Calculated properties

Task: estimate the LDA result for bilayer α-In2Se3 with oppositely polarized layers (tetrahedral sides outward) sliding from AbBcA BaCcB into AbBcA CbAaC registry (under +4% biaxial strain, stacking listed bottom to top, anions in uppercase) (remark: not checked against measurements; rough, as the gap is nearly or fully closed).
Answer: change in the electrostatic potential offset (upper vacuum plateau minus lower) -82.4 mV, 2D ferroelectric polarization (half the magnitude of the out-of-plane dipole change per area on switching) 0.365 pC/m and ideal interlayer shear strength 484 MPa

Task: estimate the HSE06-D3(BJ) on r2SCAN+rVV10 geometries result for 2L WSe2 (R-type, AbA BcB → AbA CaC sliding) (P = 4 GPa along the layer normal, ABC notation starting at the bottom, uppercase for anion sites) (remark: not checked against measurements).
Answer: change in the electrostatic potential offset (upper vacuum plateau minus lower) 184.8 mV and 2D ferroelectric polarization (half the magnitude of the out-of-plane dipole change per area on switching) 0.818 pC/m

Task: estimate the HSE06-D3(BJ) on r2SCAN+rVV10 geometries result for an antiparallel bilayer of PtS2 on H-MoTe2 sliding from AbA BaC to AbA CbA stacking (stacking sequence read from the bottom up, capital letters denote anions, lattice-matched by strain) (remark: not checked against measurements).
Answer: change in the electrostatic potential offset (upper vacuum plateau minus lower) -50.2 mV and 2D ferroelectric polarization (half the magnitude of the out-of-plane dipole change per area on switching) 0.222 pC/m

Task: estimate the HSE06-D3(BJ) on r2SCAN+rVV10 geometries result for a parallel bilayer of HfS2 on H-MoTe2 sliding from AbA BcA to AbA CaB stacking (stacking sequence read from the bottom up, capital letters denote anions, lattice-matched by strain) (remark: not checked against measurements).
Answer: change in the electrostatic potential offset (upper vacuum plateau minus lower) 106.5 mV and 2D ferroelectric polarization (half the magnitude of the out-of-plane dipole change per area on switching) 0.471 pC/m

Q: What does HSE06-D3(BJ) on r2SCAN+rVV10 geometries give for 2L MoS2 (R-type, AbA BcB → AbA CaC sliding) (under +1% biaxial strain, stacking listed bottom to top, anions in uppercase) (remark: not checked against measurements)?
A: The change in the electrostatic potential offset (upper vacuum plateau minus lower) is 105.1 mV and the 2D ferroelectric polarization (half the magnitude of the out-of-plane dipole change per area on switching) is 0.465 pC/m.